Simulation summary

Formula; Symmetry; Case; Theory; Remark; Result
SnGe8C; Cm; -; BLYP; -; theoretical energy gap 0.0 eV
Mg2FeRh4Ge; P4/mmm; neutral Ge vacancy, 32-atom cell; r²SCAN+rVV10; -; "density of states N(E) averaged over approximately E_F ± 0.4 eV 0.391 states/eV per atom; spin polarization near E_F 1.63 %; total spin magnetic moment of the cell 18.18 Bohr magnetons; maximum site-projected spin moment 3.520 Bohr magnetons"
CaMgNiGe₂; I4̄m2; point defect Sc_Ca, 1-in-5 replacement; DFT (PBEsol); -; substitution energy -0.1 eV
Rh₂CoAl; -; (112̄0) slab, roughly 8 Å in thickness, outermost Al sites occupied by Ni; DFT (PBEsol); -; magnetization M 0.5 μB/atom
Ag₄Cu₅; -; (001) slab, parent-cubic {531} orientation, thickness of about 12 Å, with replacement of the outermost silver by platinum; r2SCAN meta-GGA; -; density of states N(E) averaged over approximately E_F ± 0.2 eV 0.309 states/eV per atom
(110)-oriented Ti₃InAl₂ surface; P4/mmm; 8.1 Å thick; PET-OMat-S (machine-learned potential); -; E_surf 1.4 J/m²
Ba₂AuIn₄Ge₃; C222; point defect Bi_Ge (4-fold site), 1-in-9 replacement; rev-vdW-DF2; doubtful: it includes the strain energy of another functional's geometry; substitution energy 0.2 eV
Sc₄BBrCl₄; C2/m; point defect v_Sc (q = 0) (next to 1 B and 5 Cl), 30-atom simulation cell; BEEF-vdW; -; density of states N(E) averaged over approximately E_F ± 0.4 eV 0.316 states/eV per atom
U₄Te₃O₄; I4/mmm; -; MS-B86bl; doubtful; "density of states N(E) averaged over approximately E_F ± 0.4 eV 1.736 states/eV per atom; spin polarization near E_F 98.35 %"
Fe₃Pd₅; Cmmm; point defect Pd_Fe (q = 0) (next to 2 Fe and 10 Pd), Fe-rich environment, 32 atoms per supercell; DFT (PBEsol); -; defect formation enthalpy ΔH_f 0.0 eV
(112̄0)-oriented Pb₂STe surface; R3m; 8.5 Å thick; HSE06 hybrid DFT; -; "⟨d_NN⟩ 2.809 Å; film thickness t from the outermost nuclear positions 6.834 Å; shortest interatomic distance 2.622 Å"
MgZr₃; R3̄m; -; EAM (force field); -; wavenumber of the lowest-lying optical phonon at the Brillouin zone centre (negative if imaginary) 54.85 cm⁻¹